Calculated properties

Compound	System	Theory	Remark	Mean internuclear distance r of the bonds taking part in the stretch [Å]
amorphous SiO₂ surface carrying 4.1 × 10¹⁴ OH/cm²	band of the O-H stretch of hydrogen-bonded OH bonded to Si (the higher in wavenumber of 2 such; one mode per cell) at the reacting site before the step O-H* + Si(nPr)(OMe)3 → O-Si(OMe)3* + C3H8, in-plane cell area of 1.5 nm²	rev-vdW-DF2	one small patch, and a learned potential made the glass	0.985